Calculated properties

Task: estimate the RPBE on rescaled r²SCAN geometries result for a freestanding 1.53 nm thick membrane with (111) surface orientation, made of CoSi2 in Fm-3m (15-atomic-layer slab, Si-terminated on both sides, unrelaxed spacing of 0.77 Å to the subsurface Co layer).
Answer: N(EF) 0.489 states/(eV atom)

Q: What does rev-vdW-DF2//r²SCAN+rVV10 give for the reaction Mo(CO)6 → Mo(CO)5* + CO* at a full inhibitor layer of pivalic acid (bound by tBuCOOH → C5H9O* + O* + ½ H2; 2.6 per nm²) on bare Mo(110) (1.54 nm² cell) (remark: not checked against measurements)?
A: The ΔE‡ relative to the separated reactants is 2.43 eV, the Ea from the adsorbed state is 2.75 eV, the ΔETS = ETS(with inhibitor) − ETS(without inhibitor), best site on each surface is 7.05 eV and the ΔEr for forming the adsorbed products from the non-interacting reactants is -0.13 eV.

Q: What does r²SCAN with HSE06 band edges give for fluorine on a lattice site (F_{C}) in diamond (C) (growth conditions chosen to minimise the dopant's formation energy, chemical potentials of -2.54 eV (F) and 0.12 eV (C) referenced to the elements) (remark: not checked against measurements)?
A: The charge-state 0 formation energy (EF at the VB maximum) is 9.38 eV, the charge-state -1 formation energy (EF at the VB maximum) is 13.01 eV and the energy of defect formation with the Fermi level at the gap centre is 9.38 eV.

Q: What does CCSD(T)//ωB97X-D3(BJ) give for the dipolar dissociation (DD) channel e⁻ + MoO2I2 → O⁻ + [MoOI2]⁺ + e⁻ (gas phase) (remark: not checked against measurements; some of this molecule's thresholds have a large triples correction)?
A: The thermodynamic energy threshold E_thr at 0 K is 13.26 eV.

Task: estimate the ωB97M-V//ωB97X-D3(BJ) result for the gas-phase ion-pair formation e⁻ + SiCl3(acac) → SiCl2(acac)⁺ + Cl⁻ + e⁻ (acac: acetylacetonato) (remark: not checked against measurements).
Answer: thermodynamic energy threshold E_thr at 0 K 5.36 eV

Q: What does scalar-relativistic Hartree-Fock give for a single gas-phase pair of neutral H and Li atoms (lowest electronic state found, relative to the separated-atom limit) (remark: not checked against measurements)?
A: The interatomic potential energy U(r) at r = 1.2 Å is -0.583 eV.

Q: What does DFT-PBEsol give for a single Ga atom adsorbed on bare Si(100) in the p(2×2) asymmetric-dimer reconstruction (remark: the same calculation in r2SCAN+rVV10 missed its lab check on barriers; the search for paths was incomplete; a saddle lies slightly off the traced path)?
A: The adatom migration barrier for hopping in the most favorable direction is 0.427 eV.

Task: estimate the PBE0-D3(BJ) result for the gas-phase reaction LaCp2(OH) → LaCp2 + OH (remark: not checked against measurements).
Answer: ΔH_diss(298 K) of the bond 499.8 kJ mol⁻¹ and reaction entropy at 298 K and 1 bar 118 J/(mol K)

Q: What does HSE06-D3(BJ)//r²SCAN+rVV10 with a ωB97M-V cluster correction give for the etch step (*O)3SiF + ClF3(g) → (*O)2SiF2 + *OClF2 (ClF3 breaking the Si-O back bond) on amorphous SiO2 with 4.1 OH per nm² (at the Si that starts bonded to F at 1.59, O at 1.60, O at 1.61 and O at 1.63 Å, whose 1.63 Å bond breaks, 1.45 nm² cell) (remark: r2SCAN+rVV10 missed its lab check on barriers; a lower path may exist; one patch of a glass that a learned potential made; one site of one small amorphous model; the reference surface relaxed to a lower form; the surface is metastable, as it has a lower form)?
A: The energy barrier from the adsorbed reactants to the transition state is 1.02 eV, the saddle-point energy relative to the separated-reactant asymptote is 0.45 eV, the reverse activation barrier is 1.60 eV and the overall energy barrier (largest rise from any state to a later one) is 1.02 eV.

Task: estimate the r²SCAN + Boltzmann transport result for YNi4Si in Cmmm (with the a axis shorter than b) (remark: this method missed its lab check).
Answer: electron mean free path in the a direction at 295 K, as the ρλ product over the electron-phonon resistivity 7.81 nm, EMFP at 295 K, ∥ b (ρλ product / phonon-limited resistivity) 8.10 nm, λc at 295 K, electron mean free path from (ρλ)_c/ρph,c 6.98 nm, electron mean free path along [100], weighted by contribution to the current, at 295 K 8.74 nm, current-weighted electron mean free path along the b axis at 295 K 9.28 nm and current-weighted electron mean free path along the c axis at 295 K 7.88 nm

Task: estimate the rev-vdW-DF2 result for the band of the O-H stretch of weakly hydrogen-bonded OH bonded to three In (the higher in wavenumber of 2 such; one mode per cell) at the reacting site after the step O-H* + HfCl4 → O-HfCl3* + HCl on hydroxylated bixbyite In2O3(111), with 3.4 bridging OH per nm² (1.8 nm² cell) (remark: the product may have lower forms).
Answer: avg. bond length (stretching bonds) 0.983 Å

Task: estimate the ωB97M-V/SMD//B3LYP-D4 with no outer waters result for the aqueous conversion of [Cd(H2O)7]²⁺ (capped trigonal prismatic, singlet) to [Cd(H2O)5]²⁺ (trigonal bipyramidal, singlet) (equation balanced using liquid H2O) (remark: not checked against measurements).
Answer: standard Gibbs energy change (ΔG°, 25 °C) 10.3 kJ mol⁻¹

Task: estimate the r²SCAN+rVV10 result for Cl2 adsorbed on a bare anatase TiO2(101) slab (molecularly adsorbed at 0.86 per nm²).
Answer: surface deformation energy 0.02 eV, molecular deformation energy on adsorption 0.00 eV, interaction energy of adsorbate and substrate frozen in their adsorbed geometries -0.47 eV, nonlocal vdW term of the adsorption energy -0.20 eV, adsorption-induced change in zero-point energy 0.02 eV and highest normal-mode wavenumber of the adsorbate in the harmonic approximation 544 cm-1

Q: What does r²SCAN+rVV10 give for one Nb atom on suspended single-layer h-BN with a 21.8° tilt GB made of 5-7 rings, B-B bonded (transition-state structure for through-plane migration across the sheet)?
A: The z (mid-plane of the sheet = 0) is 0.21 Å, the Bader effective charge of Nb, positive for electron loss is 1.38 e, the Hirshfeld moment on Nb is 0.82 Bohr magnetons, the total spin magnetic moment is 1 Bohr magnetons, the shortest Nb-N distance is 1.97 Å and the shortest Nb-B distance is 2.04 Å.

Q: What does r²SCAN+rVV10 give for a full inhibitor layer of butylamine (bound by BuNH2 → C4H10N* + ½ H2) on Ru(0001) (clean surface) (1.57 nm² supercell, coverage of 2.5 molecules/nm²)?
A: The widest opening diameter with the most weakly bound molecule removed is 4.7 Å, the vdW surface coverage fraction is 0.80, the largest pinhole diameter is 2.3 Å and the average layer height above the surface, taken at the molecules' uppermost atoms is 4.2 Å.

Task: estimate the r²SCAN-D4//ωB97X-D3(BJ) result for the pre-reaction complex for the gas-phase abstraction reaction InCl3 + SiH3 → InCl2 + SiH3Cl (multiplicity = 2) (remark: not checked against measurements).
Answer: enthalpy change from the free reactants at 298 K -52.2 kJ mol⁻¹

Q: What does r²SCAN ΔSCF on r²SCAN+rVV10 geometries give for a Si atom (bonded to N and 3 C; one of 2 alike) of intact adsorbed SiMe3(NHSiMe3) on bare Rh(111) slab (adsorbate coverage of 1.01 per nm²) (remark: not checked against measurements; at best metastable, as a reacted form is lower)?
A: The core-level Si 2p3/2 binding-energy shift (relative to Si bonded to N and 3 C in gaseous SiMe3(NHSiMe3), after adding the adsorbate-free surface's work function) is -0.48 eV, the initial-state part of the Si 2p3/2 shift (relative to Si bonded to N and 3 C in gaseous SiMe3(NHSiMe3), after adding the adsorbate-free surface's work function) is 1.00 eV and the final-state (screening) part of the Si 2p3/2 shift (relative to Si bonded to N and 3 C in gaseous SiMe3(NHSiMe3), after adding the adsorbate-free surface's work function) is -1.48 eV.

Q: What does RPBE give for a regular Zn-O bond near the interface of amorphous Al2O3 on amorphous In3GaZn2O8 (0.6 Å into the amorphous In3GaZn2O8 from interface 2, total charge 0, reaction: Zn-O + H2 → Zn-H + H-O) (remark: one path at one site in one model; may include a change elsewhere in the stack; the reactants have a lower arrangement; not checked against measurements)?
A: The barrier for the forward reaction is 0.19 eV and the reaction energy, ΔE is -0.79 eV.

Q: What does detailed balance with unit sticking on rev-vdW-DF2 give for CHCCHO(ads) on Co(0001) (remark: this method missed its lab check on binding energies)?
A: The log10(kd/s⁻¹) for desorption at 200 °C is -17.0, the log10(kd/s⁻¹) for desorption at 300 °C is -10.7 and the log10(kd/s⁻¹) for desorption at 400 °C is -6.4.

Q: What does r²SCAN+rVV10 give for the reaction Ta-O + HF → Ta-F + H-O of one molecule with one Ta-O bond in Ta2O5 in non-crystalline form (in the activated complex formed at one typical 2.07 Å bond, where the attacked Ta has 6 O ligands and the departing O binds 3 Ta at 106° and 106° to that bond) (remark: a learned potential made the glass; other bonds change too; the attacked bond doesn't fully break; a higher saddle may lie on the way)?
A: The net Bader charge of the tantalum atom under attack is 2.98 e, the atoms-in-molecules (AIM) net charge of the leaving oxygen is -1.27 e, the net Bader charge on the reacting molecule's F is -0.76 e and the transferred-H Bader charge is 0.63 e.

Q: What does r²SCAN (VASP) give for V on Ge's site at the intrinsic stacking fault on (111) in Ge in Fd-3m (charge +1) (remark: not checked against measurements; the charge may not stay on the guest)?
A: The segregation energy at the site closest to the fault plane (negative = bound) is -0.036 eV and the minimum segregation energy among sites near the fault, negative if attractive is -0.037 eV.

Task: estimate the LAK ΔSCF on r²SCAN geometries result for a Zn atom (with a share of the trapped electrons; neighbours O at 1.97, 2.13 and 2.17 Å; nearest metal In at 2.63 Å; 1.83 Å from the defect) at an O vacancy holding one H (charge -1; as H on metal; the missing O was bonded to 2 In, 1 Ga and 1 Zn; nearest metals Zn at 1.8 Å, In at 1.8 Å, Ga at 1.9 Å, In at 2.7 Å and Ga at 3.3 Å) in amorphous InGaZnO4 (cooled at 270 K/ps) (remark: not checked against measurements; a learned potential made the glass; it may ionize in a larger cell; metals trap two of the electrons, and in HSE06 such forms are almost never as stable as charge +1; includes a lasting rearrangement of the glass; without the cell's charged background, about 0.2 eV higher per unit of positive charge).
Answer: core-electron binding energy shift ΔCEBE of Zn 2p from the Zn mean in the defect-free film -0.07 eV

Task: estimate the harmonic transition-state theory on RPBE//rev-vdW-DF2 result for the SiCl2F2* → SiClF2* + Cl* step on the Si-terminated IrSi(011) slab (axes b < a < c) (remark: the reactant is unbound in this method, so this means little).
Answer: log10 kf(200 °C) in s⁻¹ 1.9, log10 kf(300 °C) in s⁻¹ 3.7 and log10 kf(400 °C) in s⁻¹ 4.9

Task: estimate the LAK ΔSCF on r²SCAN geometries result for a Zn atom (with a share of the trapped electrons; neighbours O at 1.93, 2.03 and 2.08 Å; nearest metal In at 2.59 Å; 4.19 Å from the defect) at interstitial H (charge -1; as a hydroxyl; nearest metals In at 2.6 Å, Zn at 2.6 Å, In at 2.7 Å, Zn at 2.7 Å and In at 2.8 Å) in amorphous oxide with a metal composition of In:Ga:Zn = 5:1:6 (remark: not checked against measurements; a learned potential made the glass; the structure isn't a minimum in HSE06; it may ionize in a larger cell; metals trap two of the electrons, and in HSE06 such forms are almost never as stable as charge +1; without the cell's charged background, about 0.2 eV higher per unit of positive charge).
Answer: core-electron binding energy shift ΔCEBE of Zn 2p from the Zn mean in the defect-free film 0.06 eV

Task: estimate the r²SCAN+rVV10 on rescaled PBEsol geometries result for tungsten as a solute on the (111) face of Cu in Fm-3m (top-layer W_Cu substitution at the foot of the A step, unreconstructed (557) vicinal with 12.4 Å wide terraces, 1 W per 7.6 Å of step).
Answer: local magnetic moment on W 0.3 Bohr magnetons

Task: estimate the HSE06-D3(BJ)//r²SCAN+rVV10 result for the reaction AlH* + F* + H2(g) → AlH2* + HF(g) at a top Al atom (originally bonded to 5 F) on α-AlF3(11-20) surface (surface area of 1.39 nm² per cell) (remark: not checked against measurements).
Answer: reaction energy ΔE for taking up the ligand 2.11 eV

Task: estimate the DFT-r2SCAN result for silver at the silicon position (Ag_{Si}) in zinc-blende SiGe in F-43m (atomically ordered alloy, global-minimum geometry for each charge state q) (remark: the spin is unsure; not checked against measurements).
Answer: P_min (q = +1, EF at VBM), lowest principal value of the elastic dipole tensor Pij (P > 0 for expansion) -1.3 eV, elastic dipole tensor, middle principal component, q = +1, EF at VBM, positive if the defect expands the lattice 6.5 eV and highest principal component of the elastic dipole tensor, P_max (charge state +1, Fermi level at the valence band maximum, positive for expansion of the host) 6.5 eV

Task: estimate the DD-RSH-CAM result for rhodium at the silicon position (Rh_{Si}) in beta-Si3N4 in P63/m (remark: less sure for a partly filled d or f shell).
Answer: E(−2/−4) - E_VBM 5.70 eV and E_CBM - E(−2/−4) 1.18 eV

Q: What does PBEsol ΔSCF on r²SCAN+rVV10 geometries give for a Si atom (bonded to 4 F, and to Ni of the surface) of intact adsorbed SiF4 on NiAl(110) (clean surface) (adsorbate coverage of 1.08 per nm²) (remark: not checked against measurements; partly dissociated, with a bond stretched by over 18%)?
A: The ΔBE(Si 2p3/2) vs. Si bonded to 4 F in gas-phase SiF4, after adding the work function Φ of the adsorbate-free surface is -4.80 eV.

Q: What does ωB97M-V//ωB97X-D3(BJ) give for the gas-phase reaction Mo(MeCp)(CO)(NO) + HOSiH2OSiH2OH → MoH(OSiH2OSiH2OH)(MeCp)(CO)(NO) (second reactant: a molecular model of a pair of neighbouring silanols; surface modeled: silica) (remark: not checked against measurements; a proton relay through the neighboring OH wasn't searched, and can be far lower)?
A: The activation enthalpy at 298 K relative to the separated reactants on the singlet surface is -38.2 kJ mol⁻¹.

Q: What does r²SCAN+rVV10 give for the etch step *WBr + *Br → WBr2(g) (the W is an adatom, and takes Br from the terrace) on W(110) with a terrace Br density of 0.9 per nm² (surface area of 1.13 nm² per cell) (remark: not checked against measurements; the open-shell product is less sure)?
A: The ΔE_des of the gaseous product is 7.08 eV.

Q: What does scalar-relativistic r²SCAN give for a single gas-phase pair of neutral Xe and W atoms (spin treatment: unrestricted, state: lowest found) (remark: spin-contaminated, so the true ground state's may differ)?
A: The Nα − Nβ at R = 0.45 Å is 0.00 and the Nα − Nβ at R = 0.6 Å is 0.00.